Calculated properties

Task: estimate the r2SCAN result for an O atom (bonded to 4 In; 2.82 Å from the defect) at an O vacancy with one H 2.8 Å away (charge -1; as H on metal; the missing O was bonded to 4 In; the metals nearest to the vacant site are In at 1.8 Å, In at 2.1 Å, In at 2.1 Å, In at 2.6 Å and In at 3.7 Å) in non-crystalline In$_{2}$O$_{3}$ (remark: such values missed their lab check; a learned potential made the glass; it may ionize in a larger cell; metals trap two of the electrons, and in HSE06 such forms are almost never as stable as charge +1).
Answer: ¹⁷O C_Q 1.97 MHz and η$_{Q}$ 0.48

Task: estimate the optB88-vdW//rev-vdW-DF2 result for Mo(PF$_{3}$)$_{4}$* dissociation to Mo(PF$_{3}$)$_{3}$* + PF$_{3}$* on β-Mo$_{2}$N(001) (Mo/N termination) (remark: the same calculation in rev-vdW-DF2 missed its lab check).
Answer: energy barrier for the surface reaction from the adsorbed initial state 0.08 eV

Task: estimate the optB88-vdW//rev-vdW-DF2 result for the reaction Al(CH$_{3}$)$_{2}$Cl* → Al(CH$_{3}$)$_{2}$* + Cl* on Al-terminated RuAl(100) precovered with 1.9 PF$_{3}$ per nm² (surface cell area 1.07 nm²) (remark: the same calculation in rev-vdW-DF2 missed its lab check on clean surfaces' barriers; an adsorbed state may be short-lived).
Answer: energy barrier for the surface reaction from the adsorbed initial state 0.44 eV

Task: estimate the HSE06 on r2SCAN geometries result for an In atom (bonded to 5 O; 3.90 Å from the defect) at interstitial H (charge +1; as a hydroxyl; nearest metals In at 2.5 Å, In at 2.6 Å, In at 2.7 Å, In at 2.8 Å and In at 3.2 Å) in a-InZnO (In:Zn = 5:1) (remark: such values missed their lab check, which had only other elements; a learned potential made the glass).
Answer: ¹¹⁵In quadrupolar coupling constant C_Q -184 MHz

Q: What does r2SCAN give for the complex formed by H in an interstitial position and a S-for-O substitution in quartz (SiO$_{2}$) (space group P3$_{2}$21, trigonal) (M$_{tot}$ = 1 μ_B at q = +2, M$_{tot}$ = 0 μ_B at q = +1, metastable state at q = +1) (remark: the same atoms are lower as another defect; the pair isn't bound at some charges; one charge would lose its carrier to a band; from an extrapolated curve; such barriers missed their lab check, and real ones can be far lower)?
A: The Marcus barrier for hole capture in charge state +1 is 0.54 eV.

Q: What does PBEsol ΔSCF on r2SCAN+rVV10 geometries give for an S atom (in ClOS; bonded to O and Cl) of reacted SOCl2 (split into ClOS (on Si) and Cl (on Si)) on H-terminated Si(111) (one H per top-layer Si atom) (areal coverage of 0.87 per square nanometer) (remark: its lab check passed, but had no case like this; other products may be lower; less sure, as electrons probably drifted into a level that the hole pulls down)?
A: The E$_{B}$(S 2p3/2) (adsorbate-free surface E$_{vac}$ = 0, calibrated to one experimental line) is 169.30 eV.

Task: estimate the PBEsol on HSE06 geometries result for the complex formed by a Si-for-Zr substitution and a Si-for-Zr substitution in monoclinic ZrO$_{2}$ (space group P2$_{1}$/c, monoclinic) (charge -1, spin 1/2, about C1 symmetry, nucleus: Zr with 7 O at 2.08 to 2.46 Å, with the most spin) (remark: hardly checked against measurements for such a metal; this charge is never the stable one; the orbital term is left out, and may be large; the isotropic part lacks core polarization).
Answer: ⁹¹Zr anisotropic hyperfine coupling constant b (A∥ = a + 2b) -8.79 MHz

Task: estimate the r2SCAN+rVV10 result for the removal of one surface atom as Au(g) on initially bare Au(111), after adsorbing 1.1 F per nm² (0.87 nm² cell) (remark: not checked against measurements; an upper bound).
Answer: lowest removal energy found among the sites, with any ligands supplied by the surface 4.37 eV